First-principles data

Task: estimate the DFT (PBEsol) result for CrB-type YSi (+0.8% uniaxial strain along [100]).
Answer: electronic density of states near the Fermi level (within about 0.2 eV) 0.524 states/eV per atom, average vF 4.369 10⁵ m/s, E_strain 0.572 meV/atom and uniaxial stress σ (positive in tension) 1.133 GPa

Task: estimate the DFT-LDA result for Zr2InAl (I-4m2).
Answer: electronic density of states near the Fermi level (within about 0.2 eV) 0.597 states/eV per atom and average vF 3.148 10⁵ m/s